DFT results

Crystal & Space group & Case & Method & Remark & γ_surf [J m-2] & expt. \\
\hline
α-germanium(II) selenide (100) & Pnma & - & r2SCAN+rVV10 & - & 0.2 & - \\
RhB & P63/mmc & (10-11) surface & r²SCAN & - & 2.0 & - \\
Ba2CdAsP & Cmc21 & (150) surface & r²SCAN & - & 0.6 & - \\
In4SnSe8 (01-12) & R3m & - & r2SCAN+rVV10 & - & 0.3 & - \\
In2SbTe & P4/mmm & (110) surface & r2SCAN+rVV10 & - & 0.4 & - \\
CuAl & Pm-3m & (211) surface & r²SCAN & - & 1.0 & - \\
alpha-Si3N4 & P31c & (10-10) surface & r²SCAN & may be polar & 2.9 & Si3N4 (phase not stated): mean surface energy = 1.8 J/m² (clean powder surface) \\
Ti4Ir3 (110) & I4/mmm & - & r²SCAN & - & 2.1 & - \\
Nb2Co3Ga (11-22) & P63/mmc & - & r²SCAN & - & 2.5 & - \\
calcium thioaluminate (001) & Fddd & - & r²SCAN & may be polar & 1.4 & - \\
KCuZnTe2 (001) & I-4m2 & - & r2SCAN+rVV10 & - & 0.3 & - \\
Ga2S5 (20-1) & C2/m & - & r2SCAN+rVV10 & - & 0.1 & - \\
MgGaF5 (001) & P-1 & - & r²SCAN & may be polar & 1.0 & - \\
alpha-magnesium pyrovanadate (010) & P21/c & - & r²SCAN & - & 0.6 & - \\
tetragonal Na2ZnSnS4 (101) & - & - & r²SCAN & - & 0.4 & - \\
TiRhSi (210) & Pnma & - & r²SCAN & - & 2.1 & - \\
YScSe3 (100) & Pnma & - & r²SCAN & - & 0.7 & - \\
PtTeCl2 (110) & P-1 & - & r2SCAN+rVV10 & - & 0.3 & - \\
Sr3Pd2P3 & Cmcm & (130) surface & r²SCAN & - & 0.8 & - \\
silicon monoselenide (010) & Cmc21 & - & r2SCAN+rVV10 & - & 0.1 & - \\
Cu3RuO6 (12-32) & R-3 & - & r²SCAN & - & 0.7 & - \\
SrPrAl3O7 (100) & Cmm2 & - & r²SCAN & - & 1.7 & - \\
Ga5P3Se3 & Cc & (010) surface & r2SCAN+rVV10 & - & 0.5 & - \\
scandium digermanate (110) & Fd-3m & - & r2SCAN+rVV10 & - & 1.8 & - \\